Computed values

| Compound | System | Functional | Remark | Nuclear quadrupole coupling constant of ¹⁷O [MHz] | Spin-up minus spin-down electron count in the atom's Voronoi cell [electrons] |
|---|---|---|---|---|---|
| ferroelectric orthorhombic HfO2 | N-Si pair (N_O–Si_Hf), charge 0, spin 1/2, on the O site with 3 Hf at a mean 2.10 Å, about C1 symmetry, nucleus: O with 1 Si at 1.73 Å and 2 Hf at 2.19 to 2.46 Å, 2.4 Å from the atom with the most spin | r2SCAN on HSE06 geometries | this charge is never the stable one; the electron may be partly the host's own | -3.85 | 0.077 |